r2SCAN gives Y,Ti-codoped polar orthorhombic (Pca2_1) HfO2 with Y on 6.25% and Ti on 3.12% of the cation sites and compensating vacancies on 1.56% of the O sites (stress-free, Hf29Y2TiO63 SQS supercell, one configuration) (remark: not checked against measurements) an average ion-clamped dielectric constant ε∞ of 4.69.
PBEsol predicts that tetragonal ZrO2 (P42/nmc) in which yttrium takes 6.25% of the metal sites by successively filling neighboring metal planes normal to the polar phase's c axis and is compensated by vacancies at 1.56% of the oxygen positions (supercell of Zr30Y2O63, σij = 0 for all components) has an average ion-clamped dielectric constant ε∞ of 5.50.
LDA predicts that Sc- and F-doped o-ZrO2 (Pca2₁), Sc on 12.5% of cation sites and F on 6.25% of anion sites (stress-free, Zr28Sc4O60F4 SQS supercell, one configuration) (remark: not checked against measurements) has an average ion-clamped dielectric constant ε∞ of 5.29.
r2SCAN+rVV10 gives polar orthorhombic (Pca21) HfO2 with Sn on 18.8% of the cation sites (stress-free, Hf26Sn6O64 SQS supercell, one configuration) (remark: not checked against measurements) an average ion-clamped dielectric constant ε∞ of 4.70.
LDA gives t-Hf0.5Zr0.5O2:Ba (P42/nmc) with 3.12% Ba on the cation sublattice and 1.56% charge-compensating V_O on the O sublattice (film constrained in plane to the (111) net of the polar phase, biaxially strained by -1%, own lowest-energy orientation, alloy modeled by one Zr16Hf15BaO63 SQS) (remark: not checked against measurements; the tetragonal cell is distorted, and is tetragonal only on average) an average ion-clamped dielectric constant ε∞ of 5.35.
r2SCAN+rVV10 predicts that Si-doped t-ZrO2 (P42/nmc, 6.25% Si on cation sites) (film constrained in plane to the (111) net of the polar phase, biaxially strained by -2%, own lowest-energy orientation, alloy modeled by one Zr30Si2O64 SQS) (remark: not checked against measurements) has an average ion-clamped dielectric constant ε∞ of 4.96.
PBEsol gives Ti-doped t-HfO2 (P42/nmc, 6.25% Ti on cation sites) (film constrained in plane to the (001) net of the polar phase, biaxially strained by -2%, own lowest-energy orientation, alloy modeled by one Hf30Ti2O64 SQS) (remark: not checked against measurements; the tetragonal cell is distorted, and is tetragonal only on average) an average ion-clamped dielectric constant ε∞ of 5.20.
r2SCAN+rVV10 predicts that lutetium-doped ZrO2, monoclinic P21/c polymorph, 12.5% cation-site substitution, 3.12% of O sites vacant as compensation (stress-free, Zr28Lu4O62 SQS supercell, one configuration) (remark: not checked against measurements) has an average ion-clamped dielectric constant ε∞ of 4.73.
HSE06 predicts that lanthanum-doped Hf0.5Zr0.5O2, monoclinic P21/c polymorph, 6.25% cation-site substitution, 1.56% of O sites vacant as compensation (stress-free, Hf15Zr15La2O63 SQS supercell, one configuration) (remark: not checked against measurements) has an average ion-clamped dielectric constant ε∞ of 4.36.
r2SCAN gives lanthanum-doped HfO2 in the polar Pca2_1 phase, La on 6.25% of cation sites with compensating V_O on 1.56% of O sites (stress-free, Hf30La2O63 SQS supercell, one configuration) (remark: not checked against measurements) an average ion-clamped dielectric constant ε∞ of 4.68.
HSE06 predicts that Si/Ti co-substituted HfO2 (monoclinic, P21/c) with cation fractions of 3.12% and 3.12%, respectively (stress-free, Hf30SiTiO64 SQS supercell, one configuration) (remark: not checked against measurements) has an average ion-clamped dielectric constant ε∞ of 4.27.
PBEsol predicts that P42/nmc-phase Hf0.5Zr0.5O2 with 3.12% La and 3.12% Sc cation substitution, compensated by vacancies on 1.56% of the O sites (stress-free, Hf15Zr15LaScO63 SQS supercell, one configuration) (remark: not checked against measurements; the tetragonal cell is distorted, and is tetragonal only on average) has an average ion-clamped dielectric constant ε∞ of 5.29.
r2SCAN gives polar orthorhombic (Pca21) Hf0.5Zr0.5O2 with Ti on 6.25% of the cation sites (stress-free, Hf15Zr15Ti2O64 SQS supercell, one configuration) (remark: not checked against measurements) an average ion-clamped dielectric constant ε∞ of 4.99.
r2SCAN gives strontium-doped Hf0.75Zr0.25O2 in the polar Pca2_1 phase, Sr on 3.12% of cation sites with compensating V_O on 1.56% of O sites (stress-free, Hf23Zr8SrO63 SQS supercell, one configuration) (remark: not checked against measurements) an average ion-clamped dielectric constant ε∞ of 4.74.
r2SCAN+rVV10 gives o-ZrO2 (Pca21) with 6.25 cation % Sr filled layer by layer into adjacent cation planes stacked along [001] and compensating vacancies at 3.12% of the O positions (supercell of Zr30Sr2O62, σij = 0 for all components) (remark: not checked against measurements) an average ion-clamped dielectric constant ε∞ of 4.92.
HSE06 predicts that zinc-doped ZrO2, monoclinic P21/c polymorph, 9.38% cation-site substitution, 4.69% of O sites vacant as compensation (stress-free, Zr29Zn3O61 SQS supercell, one configuration) (remark: not checked against measurements) has an average ion-clamped dielectric constant ε∞ of 4.38.
r2SCAN predicts that Sc- and F-doped o-ZrO2 (Pca2₁), Sc on 6.25% of cation sites and F on 3.12% of anion sites (stress-free, Zr30Sc2O62F2 SQS supercell, one configuration) (remark: not checked against measurements) has an average ion-clamped dielectric constant ε∞ of 4.94.
r2SCAN gives t-ZrO2 (space group P42/nmc) with 3.12% Sn on cation sites and 3.12% uncompensated V_O per O site (stress-free, Zr31SnO62 SQS supercell, one configuration) (remark: not checked against measurements) an average ion-clamped dielectric constant ε∞ of 5.41.
PBEsol gives In/Ta co-substituted Hf0.5Zr0.5O2 (monoclinic, P21/c) with cation fractions of 12.5% and 12.5%, respectively (stress-free, Hf12Zr12In4Ta4O64 SQS supercell, one configuration) (remark: not checked against measurements) an average ion-clamped dielectric constant ε∞ of 5.22.
PBEsol predicts that t-HfO2:Ca (P42/nmc) with 3.12% Ca on the cation sublattice and 1.56% charge-compensating V_O on the O sublattice (film constrained in plane to the (111) net of the polar phase, biaxially strained by +2%, own lowest-energy orientation, alloy modeled by one Hf31CaO63 SQS) (remark: not checked against measurements; the tetragonal cell is distorted, and is tetragonal only on average) has an average ion-clamped dielectric constant ε∞ of 5.05.
PBEsol predicts that t-Hf0.5Zr0.5O2:Gd (P42/nmc) with 6.25% Gd on the cation sublattice and 1.56% charge-compensating V_O on the O sublattice (film constrained in plane to the (111) net of the polar phase, biaxially strained by 0%, own lowest-energy orientation, alloy modeled by one Hf15Zr15Gd2O63 SQS) (remark: not checked against measurements; the tetragonal cell is distorted, and is tetragonal only on average) has an average ion-clamped dielectric constant ε∞ of 5.30.
HSE06 gives polar orthorhombic (Pca21) HfO2 with Sr on 3.12% of the cation sites and compensating vacancies on 1.56% of the O sites (stress-free, one quasi-random Hf31SrO63 cell) (remark: not checked against measurements) an average ion-clamped dielectric constant ε∞ of 4.37.
r2SCAN+rVV10 predicts that monoclinic (P21/c) HfO2 with N on 3.12% of the anion sites and compensating vacancies on 1.56% of the O sites (stress-free, Hf32O61N2 cell) (remark: not checked against measurements) has an average ion-clamped dielectric constant ε∞ of 4.65.
r2SCAN+rVV10 gives monoclinic (P21/c) Hf0.5Zr0.5O2 with Y on 12.5% and Ti on 6.25% of cation sites and compensating vacancies on 3.12% of O sites (stress-free, Hf13Zr13Y4Ti2O62 SQS supercell, one configuration) (remark: not checked against measurements) an average ion-clamped dielectric constant ε∞ of 4.66.